Calculated properties

Task: estimate the DD-r2SCAN result for Sn$_{La}$ in hexagonal lanthanum oxide (M$_{tot}$ = 0 μ_B at q = +1, M$_{tot}$ = 1 μ_B at q = 0, metastable state at q = 0) (remark: one charge is never the lowest (negative U)).
Answer: ΔQ in the one-dimensional configuration coordinate diagram (+1/0) 7.43 amu^½ Å and maximum ionic displacement between the +1 and 0 charge states 0.72 angstrom

Q: What does HISS give for the Si-site vacancy in the interface region of SiO$_{2}$ on a 4H-SiC(11$\bar{2}$0) substrate (depth 0.7 Å on the 4H-SiC side of interface 2, 3C+1O coordination) (remark: one site in one model; the defect moves or rebonds away from this site; includes a wider rearrangement of the stack; not converged with the cell's size; the same calculation in HSE06 missed its lab check)?
A: The +2/+1 CTL referenced to the 4H-SiC VBM is 1.39 eV.

Task: estimate the rev-vdW-DF2//r2SCAN+rVV10 result for dicobalt hexacarbonyl tert-butylacetylene adsorbed on hydroxylated monoclinic HfO2(-111), with 2.3 terminal OH, 2.3 bridging OH and 2.3 H2O per nm² (undissociated, 0.76 molecules/nm²) (remark: not checked against measurements).
Answer: binding energy to the surface (negative if bound) -0.74 eV

Task: estimate the RPBE on rescaled r2SCAN geometries result for a freestanding (001) thin film (t = 2.95 nm) of NbAs (niobium arsenide) (#109) (20 atomic layers thick, inequivalent surfaces, Nb-terminated top covered by an ordered fluorine overlayer at 8.3 atoms nm⁻², T = 300 K, current ∥ the more conductive in-plane ⟨100⟩ axis) (remark: not checked against measurements).
Answer: ballistic Landauer conductance per unit width at μ − E$_{F}$ = -0.2 eV 14.0 G₀/nm, ballistic Landauer conductance per unit width at μ − E$_{F}$ = -0.1 eV 12.1 G₀/nm, ballistic Landauer conductance per unit width at μ − E$_{F}$ = +0.1 eV 6.14 G₀/nm and ballistic Landauer conductance per unit width at μ − E$_{F}$ = +0.2 eV 6.67 G₀/nm

Task: estimate the result of a collision-limit estimate on ωB97M(2)//PBE0-D3(BJ) for the gas-phase reaction [Cd(OMe)2]2 → 2 Cd(OMe)2 (remark: not checked against measurements).
Answer: upper-bound log10 k(p→∞) at 200 °C, with k in s⁻¹ 1.3

Task: estimate the harmonic transition-state theory on RPBE//rev-vdW-DF2 result for the reaction Mo(Cp)* → Mo* + (Cp)* on Si-terminated Mo5Si3(110) (remark: the saddle has no imaginary mode on a rigid slab; a much lower path may exist).
Answer: lg(k$_{fwd}$/s⁻¹) at 200 °C -23.3, lg(k$_{fwd}$/s⁻¹) at 300 °C -17.2, lg(k$_{fwd}$/s⁻¹) at 400 °C -12.9 and log10 of the reverse rate constant in s⁻¹ at 300 °C, per site at unit coverages 6.7

Task: estimate the harmonic transition-state theory on optB88-vdW//rev-vdW-DF2 result for the reaction Ru(cyclo[CCHCHCHCH])* → Ru* + cyclo[CCHCHCHCH]* on Ru/Si-terminated CsCl-type RuSi(110) precovered with 14.4 Si per nm² (supercell area of 0.97 nm²) (remark: the same calculation in rev-vdW-DF2 missed its lab check on clean surfaces' barriers; the surface itself rearranges; the layer rearranges into a higher form than its reference, and a lower one may exist; an adsorbed state may be short-lived; only an estimate, as no saddle converged).
Answer: lg(k$_{fwd}$/s⁻¹) at 200 °C -6.5, lg(k$_{fwd}$/s⁻¹) at 300 °C -3.0 and lg(k$_{fwd}$/s⁻¹) at 400 °C -0.5

Q: What does r2SCAN meta-GGA give for Mg on B's site next to Si on B's site in h-BN (P63/mmc) (at the measured lattice, charge 0, atom: Mg with 4 N at 1.89 to 2.30 Å, part of the defect)?
A: The Mg Bader charge q (ground state) is 1.62 e.

Q: What does optB88-vdW//rev-vdW-DF2 give for CH$_{3}$CH$_{2}$I on Ru(0001) with 11.8 preadsorbed F atoms per nm² (supercell area of 1.02 nm²) (remark: the same calculation in rev-vdW-DF2 missed its lab check on clean surfaces)?
A: The ΔE$_{ads}$ (negative for stable adsorption) is -1.45 eV and the adsorption energy relative to that on the clean surface (positive = destabilized) is -0.05 eV.

Q: What does HSE06//r2SCAN+rVV10 give for the removal of one surface atom as NH3(g) on initially bare GaN(10-10), after adsorbing 12.2 H per nm² (0.99 nm² cell) (remark: not checked against measurements; an upper bound)?
A: The energy of removal at the most favourable site found, using surface ligands where any are needed is 3.58 eV.

Task: estimate the r2SCAN+rVV10 result for the band of the symmetric N-H stretch of hydrogen-bonded NH2 bonded to Si (one mode per cell) at the reacting site before the step N-H* + Hf(NMe2)4 → N-Hf(NMe2)3* + HNMe2 on amorphous Si3N4 with 4.3 NH2 and 4.3 NH per nm² (1.2 nm² cell) (remark: one small patch, and a learned potential made the glass).
Answer: average length of the stretching bonds 1.008 angstrom, bond-parallel Cartesian force constant k$_{∥}$ between the two bonded atoms 42.7 eV/Å² and hydrogen-bonding distance r(H···N) 2.13 angstrom

Task: estimate the PBEsol ΔSCF on HSE06 geometries result for an O atom (bonded to 1 H at 0.96 Å, 1 In at 2.23 Å and 2 Hf at 2.42 to 2.43 Å; bonded to the added H; 0.6 Å into the amorphous InGaZnO4 from the interface) at interstitial H (charge +1; 1.0 Å into the amorphous InGaZnO4 from the interface) in a stack of amorphous InGaZnO$_{4}$ with an amorphous HfO$_{2}$ overlayer (remark: atoms' shifts narrowly missed their lab check; one small model of the interface).
Answer: O 1s CLS vs. mean BE inside defect-free a-InGaZnO$_{4}$ 0.84 eV, O 1s initial-state shift with respect to the average binding energy in the interior of the amorphous InGaZnO$_{4}$ without the defect 0.23 eV and core-hole relaxation contribution to the O 1s chemical shift vs. the defect-free a-InGaZnO$_{4}$ interior average 0.61 eV

Q: What does r2SCAN meta-GGA give for Hf$_{0.5}$Zr$_{0.5}$O$_{2}$ in space group Pca2₁ (No. 29) ((011) thin film, in-plane biaxial strain 0%, one Hf$_{16}$Zr$_{16}$O$_{64}$ quasirandom supercell, homogeneous ferroelectric switching along the polar/spacer layer-exchange path) (remark: the same calculation in r2SCAN+rVV10 missed its lab check; real films switch at far lower fields)?
A: The intrinsic E$_{c}$ from the steepest slope of the path (forward) is 13.8 MV/cm and the theoretical intrinsic coercivity from the steepest slope of the polarization-reversal path, backward is 13.7 MV/cm.

Q: What does r2SCAN meta-GGA give for the F$_{O}$–La$_{Hf}$ pair in HfZrO$_{4}$ (HZO) (#7) (atomically ordered alloy, global-minimum geometry for each charge state q) (remark: not checked against measurements)?
A: The relaxation volume at charge -2, Fermi level at the top of the valence band is 18.6 Å3, the ΔV$_{rel}$ (q = -2, E$_{F}$ = E$_{C}$) is 14.4 Å3, the change in formation energy per unit tensile biaxial strain in the (001) plane for charge state -2 with the Fermi level at the valence band maximum is -236 meV/% and the ∂E$_{form}$/∂ε for [100] uniaxial loading with free lateral relaxation, tensile strain positive, charge -2, Fermi energy at the VBM is -35 meV/%.

Q: What does r2SCAN meta-GGA give for N replacing one Si atom near the interface of the HfO$_{2}$/Si(001) stack after H addition (1.8 Å inside the Si from interface 1, where its top (001) surface meets HfO$_{2}$) (remark: one site in one model; includes a wider rearrangement of the stack; its rebonding leaves an atom further out short of a bond; its depth differs with its charge; not checked against measurements)?
A: The H binding energy at fixed charge state q = -2 (free-atom reference, positive = bound) is 4.07 eV.

Task: estimate the optB86b-vdW result for a bilayer of BiTeBr (Te-Bi-Br from the bottom) midway between AbC AcB and AbC BaC stacking (sites lettered from the bottom, anions in capitals) (remark: not checked against measurements; sensitive to the choice of valence shells).
Answer: ΔE vs. AbC AcB stacking 18.56 meV per unit cell and distance from the top atomic plane of the lower layer to the bottom atomic plane of the upper layer 3.229 angstrom